ordered Na0.5Li0.5BiTe2 (Pmma), (2+2) SL by PBEsol (remark: doubtful: differences from other cells or methods may come from unequal k-meshes, smearings or other settings) => volume 30.4 Å³ per atom
Ba4 Bi1 Sb1 (I4mm), (1+1) SL by r²SCAN => volume 44.4 Å³ per atom
AgIr (P4/mmm), 1 + 1 superlattice by revPBE => volume 16.3 Å³ per atom
C4 Hf1 Nb1 Si2 (P3m1), (1+1) SL by PBEsol => volume 12.6 Å³ per atom